Ca4PbTe5 [I4/mmm, tetragonal]
functional: DFT-r2SCAN
lowest zone-center optical phonon frequency (negative if imaginary): 29.16 cm^-1
mean clamped-ion dielectric constant: 8.348
directionally averaged long-wavelength refractive index: 2.889